[mBEEF] cubic BaSrTaNbO6 [F-43m]: cell volume per atom = 13.5 Å3/atom
[SevenNet-0 (machine-learned potential)] orthorhombic Lu3ScIn2F14 [Imm2]: cell volume per atom = 16.2 Å3/atom